First-principles data

Crystal  Symmetry  System  Method  Remark  Shortest interatomic distance from Hf in the bulk crystal (charge state 0) [Å]  Löwdin charge of Hf in the bulk, charge state 0 [e]  Relaxation volume Ω_rel in the bulk for charge state 0 [Å^3]
Si  Fd-3m  Hf substituting for Si at the Lomer dislocation, Burgers vector 1/2⟨110⟩, line along ⟨110⟩, glide plane (001), core structure: 5/7 ring, one defect per 15.4 Å of line  DFT-r2SCAN  the crystal between the cell's cores is strongly sheared  2.58  0.87  14.7